Simulation summary

Task: estimate the rev-vdW-DF2 result for the band of the skeletal bend at N bonded to two C and Sn (mixed with the Sn-N stretch of N bonded to two C and Sn; skeletal bend at Sn bonded to three N and O; one mode per cell) at the reacting site after the step O-SiMe3* + Sn(NMe2)4 → O-Sn(NMe2)3* + SiMe3(NMe2) (earlier: SiMe3(NMe2) binds at O-H and loses NMe2 as HNMe2) on SiO2(101) (α-cristobalite, 4.9 single silanols/nm²) (cell area 1.6 nm²) (remark: such values missed their lab check in r2SCAN+rVV10; the product may have lower forms).
Answer: harmonic vibrational frequency 309 cm⁻¹

Q: What does DFT (r2SCAN) give for an O atom (bonded to 2 Ga and 1 Zn; 3.28 Å from the defect) at interstitial H (charge -1; as a hydroxyl; nearest metals Ga at 2.5 Å, Zn at 2.6 Å, Ga at 2.7 Å, Zn at 2.8 Å and Ga at 3.0 Å) in non-crystalline Ga-Zn oxide of metal composition Ga:Zn = 5:1 (remark: such values missed their lab check; a learned potential made the glass; metals trap two of the electrons)?
A: The nuclear quadrupole coupling constant C_Q of ¹⁷O is 5.77 MHz and the asymmetry ηQ of the quadrupole coupling tensor is 0.42.

Q: What does DFT (r2SCAN) give for interstitial Ga near the interface of amorphous SiO2 on amorphous InGaZnO4 (model 2) (2.3 Å into the amorphous SiO2 from interface 2, bonded to 4 O at charge +3, bonded to 1 O at charge +1) (remark: one site in one model; not converged with the cell's size; its depth differs with its charge; the same calculation in HSE06 missed its lab check)?
A: The effective correlation energy U (negative for negative-U behavior), charge state +2 is -0.85 eV.

Task: estimate the rev-vdW-DF2 result for Ir(Me-amd)(CO)2 adsorbed on Ir(111) precovered with 5.0 C2H5 per nm² (1.61 nm² cell, Me-amd: N,N'-dimethylacetamidinate).
Answer: Bader charge on the adsorbate (net) -0.20 e, adsorption-induced work function shift Δφ -0.68 eV and upper end of the adsorbate's harmonic vibrational spectrum 3056 cm⁻¹

Q: What does rev-vdW-DF2 give for atomic I adsorbed on the Al-terminated (110) surface of D0₂₃ ZrAl3 (surface cell area 1.47 nm²)?
A: The work function at an adsorbate density of 4.1 nm⁻² is 4.56 eV, the Δq_Bader per adsorbate (mean, negative for electron gain) at 4.1 nm⁻² is -0.70 e, the work function at an adsorbate density of 4.8 nm⁻² is 4.83 eV, the Δq_Bader per adsorbate (mean, negative for electron gain) at 4.8 nm⁻² is -0.69 e, the work function at an adsorbate density of 5.4 nm⁻² is 4.79 eV and the Δq_Bader per adsorbate (mean, negative for electron gain) at 5.4 nm⁻² is -0.67 e.

Task: estimate the hybrid DFT (HSE06) result for Y on Zr's site next to Y on Zr's site in HfZrO4 (Pc) (polar orthorhombic phase, Hf and Zr in alternate (001) planes, charge -1, spin 1/2, about C1 symmetry, nucleus: Y with 8 O at 2.15 to 3.05 Å, part of the defect, 2.4 Å from the atom with the most spin) (remark: this charge is never the stable one; the isotropic part lacks core polarization).
Answer: yttrium-89 principal hyperfine coupling closest to zero 0.00 MHz, ⁸⁹Y principal hyperfine coupling constant (intermediate in magnitude) 1.71 MHz and yttrium-89 principal hyperfine coupling of greatest magnitude 1.84 MHz

Q: What does binary-encounter-Bethe (BEB) theory on G0W0 levels//ωB97X-D3(BJ) give for gaseous Sn(NH2) (name: amidotin) (remark: not checked against measurements)?
A: The total cross section for ionization by electron impact at 50 eV is 7.99 Å², the total cross section for ionization by electron impact at 70 eV is 7.83 Å², the total cross section for ionization by electron impact at 100 eV is 7.18 Å², the total cross section for ionization by electron impact at 200 eV is 5.28 Å², the total cross section for ionization by electron impact at 500 eV is 2.94 Å² and the total cross section for ionization by electron impact at 1000 eV is 1.74 Å².

Task: estimate the hybrid DFT (HSE06) result for O_i point defect near the interface of a-HfO2 on a-Al2O3 (1.5 Å inside a-Al2O3 from interface 1, coordinated by 2 O (q = +2) or by 2 Al and 1 Hf (q = -2)) (remark: one site in one model; a metastable level; not converged with the cell's size; this method missed its lab check).
Answer: (0/-1) charge transition level above the a-HfO2 VBM 2.76 eV, EC − Et (0/-1, a-HfO2) 2.79 eV, (0/-1) charge transition level above the a-Al2O3 VBM 2.85 eV, EC − Et (0/-1, a-Al2O3) 2.59 eV, (-1/-2) charge transition level above the a-HfO2 VBM 1.26 eV and EC − Et (-1/-2, a-HfO2) 4.30 eV

Task: estimate the DFT (r2SCAN) result for the hydrogen–vacancy complex (H_i–Va_Ge) in hexagonal germanium(IV) oxide (charge -1, C1 symmetry, local vibrational mode: the 4th highest of 5, in a phonon gap) (remark: its lab check passed, but had no case like this).
Answer: isotopic shift in harmonic frequency when the defect's ¹⁶O is replaced by ¹⁸O -21.0 cm⁻¹ and Δω_harm (¹⁶O → ¹⁸O, one O at 1.47 Å from the defect O) -6.5 cm⁻¹

Q: What does r2SCAN on r2SCAN+rVV10 geometries give for the reaction Si-O + CH3OH → Si-OCH3 + H-O of one molecule with one Si-O bond in amorphous-phase La2Si2O7 (lowest-lying among such bonds considered) (remark: barely checked against measurements; a learned potential made the glass; probably about 0.2 eV too low, to judge by coupled cluster on molecules; the search is unsure in glasses with a metal; the molecule may have easier ways to react)?
A: The relative TS energy ΔETS (w.r.t. the gas-phase reactant and guest-free glass) is 0.43 eV.

Task: estimate the HSE06 ΔSCF on r2SCAN geometries result for an O atom (of a hydroxyl; neighbours Zn at 2.00 Å (which has 5 O), In at 2.24 Å (6 O), In at 2.32 Å (6 O); H at 0.990 Å; 0.99 Å from the defect) at interstitial H (charge +1; as a hydroxyl; nearest metals Zn at 2.5 Å, In at 2.8 Å, In at 2.9 Å, In at 3.0 Å and In at 3.0 Å) in amorphous indium gallium zinc oxide with an atomic ratio of In:Ga:Zn = 10:1:1 (remark: a learned potential made the glass; the structure isn't a minimum in HSE06; includes a lasting rearrangement of the glass; without the cell's charged background, about 0.2 eV higher per unit of positive charge).
Answer: O 1s BE shift vs. mean O BE of the defect-free film 1.33 eV

Q: What does PBE0-D3(BJ)//ωB97X-D3(BJ) give for gaseous Mn(OH)(hfac) (name: (hexafluoroacetylacetonato)(hydroxo)manganese) (remark: not checked against measurements)?
A: The vertical ionisation energy (VIE) is 9.43 eV, the first adiabatic ionization energy is 8.52 eV, the electron affinity (vertical) is 1.59 eV, the adiabatic electron affinity (AEA) is 2.08 eV and the vertical photodetachment energy of the anion is 2.55 eV.